First-principles data

Formula & Symmetry & System & Theory & Result \\
\hline
tetragonal MgFePt$_2$ & P4/mmm & -0.5% biaxial strain in the (001) plane & revTPSS & net magnetization 0.89 Bohr magnetons per atom \\
hexagonal Hf$_5$In & P$\bar{6}$2m & - & mBEEF & electronic density of states near the Fermi level (within about 0.2 eV) 0.641 states/eV per atom \\